Simulation summary

[r²SCAN] Rb2NaNpO4 (P2/m, No. 10): size of the spin moment per neptunium atom with spin-orbit interaction included = 1.62 μ_B, total spin magnetization with SOC = 1.90 μB per formula unit